Calculations on NiAs<sub>2</sub>O<sub>4</sub>(100) surface in P4<sub>2</sub>/mbc, tetragonal with r²SCAN yield a specific surface energy of 0.5 J m-2.

Calculations on AlSiCN(010) surface in Pmn2<sub>1</sub>, orthorhombic with r2SCAN+rVV10 yield a specific surface energy of 2.6 J m-2.

Calculations on the (10-11) surface of Ti5Si2C3 in R-3m with r²SCAN yield a specific surface energy of 2.3 J m-2.

Calculations on LaCO(201) surface in C2/m, monoclinic with r2SCAN+rVV10 yield a specific surface energy of 0.8 J m-2.

With r²SCAN, we obtain for Hf<sub>2</sub>CuGe<sub>4</sub>(021) surface in Cmcm, orthorhombic a specific surface energy of 1.5 J m-2.

Calculations on Sr<sub>5</sub>Ti<sub>5</sub>O<sub>13</sub>(110) surface in P-1, triclinic with r²SCAN yield a specific surface energy of 1.1 J m-2.

Calculations on PrMgGa<sub>3</sub>(150) surface in Cmcm, orthorhombic with r²SCAN yield a specific surface energy of 0.9 J m-2.

Calculations on the (130) surface of CsYCdSe3 in Cmcm with r2SCAN+rVV10 yield a specific surface energy of 0.4 J m-2.

Calculations on the (110) face of NaScGe2O6 pyroxene with r²SCAN yield a specific surface energy of 0.9 J m-2.

With r2SCAN+rVV10, we obtain for SnB<sub>2</sub>O<sub>3</sub>F<sub>2</sub>(10-10) surface in P31m, trigonal a specific surface energy of 0.6 J m-2.

With r²SCAN, we obtain for Nb<sub>2</sub>Mn<sub>3</sub>Al(10-10) surface in P6<sub>3</sub>/mmc, hexagonal a specific surface energy of 2.3 J m-2.

Calculations on the (20-1) surface of Cs3GeTe3 in C2/c with r²SCAN (remark: perhaps lowered by a distortion) yield a specific surface energy of 0.2 J m-2.

Calculations on AuSe<sub>4</sub>S<sub>2</sub>Br<sub>2</sub>(1-10) surface in P-1, triclinic with r2SCAN+rVV10 yield a specific surface energy of 0.2 J m-2.

With r²SCAN, we obtain for pentavanadium trisilicide(101) surface in I4/mcm, tetragonal a specific surface energy of 2.5 J m-2.

With r²SCAN, we obtain for WRh<sub>6</sub>Sn(113) surface in P4/mmm, tetragonal a specific surface energy of 2.2 J m-2.

Calculations on CaCu<sub>2</sub>O<sub>4</sub>(211) surface in I4<sub>1</sub>/a, tetragonal with r2SCAN+U (remark: may be polar) yield a specific surface energy of 1.4 J m-2.